Simulation summary

r2SCAN+rVV10//rev-vdW-DF2 run on the reaction SiH3N(CH3)2* → SiH2N(CH3)2* + H* on Si-terminated tetragonal WSi2(112) precovered with 4.8 CH3 per nm², 1.24 nm² cell (remark: the same calculation in rev-vdW-DF2 missed its lab check on clean surfaces' barriers; the surface itself rearranges; it binds differently on the clean surface) finished: change in apparent activation energy relative to the clean surface, both measured from the gas phase = 2.04 eV
r2SCAN+rVV10//rev-vdW-DF2 run on the reaction 3 MoH2Cp2(g) + SiCl4(g) + 14 H2(g) → Mo3Si(s) + 15 C2H4(g) + 4 HCl(g) (remark: this method missed its lab check, putting depositions too far uphill) finished: electronic contribution to the reaction energy = 1.50 eV, reaction Gibbs energy at 200 °C with all gaseous species at partial pressures of 1 bar = 0.11 eV, reaction Gibbs energy at 300 °C with all gaseous species at partial pressures of 1 bar = -0.58 eV, reaction Gibbs energy at 400 °C with all gaseous species at partial pressures of 1 bar = -1.22 eV